ThAuAl2 [Cmcm]
functional: DFT (r2SCAN)
mass per unit volume: 9.64 g/cm^3
E_hull (compound itself excluded from the hull): 143 meV per atom
atomization energy per atom: 4.69 eV/atom
DOS at the Fermi level: 0.65 per eV per atom

TiSnO4 [Cmmm, No. 65]
functional: r²SCAN, harmonic
softest optical mode frequency at the Γ point (r2SCAN, negative for an unstable mode): -104 1/cm
r2SCAN maximum zone-center phonon frequency without the nonanalytic correction: 785 1/cm
lowest r2SCAN phonon frequency at zone-boundary points q = G/2 (negative if imaginary): -93 1/cm
softest unstable phonon frequency calculated with the r2SCAN functional (negative, or 0 if there is none): -104 1/cm
r²SCAN maximum phonon frequency ω_max: 810 1/cm

AgZnInSe3 [Cm]
functional: r²SCAN+rVV10, without spin-orbit coupling, over all directions
average electron effective mass: 0.09 m0

zinc-blende InBi (100) surface
functional: r²SCAN+rVV10
E_surf: 0.49 J/m²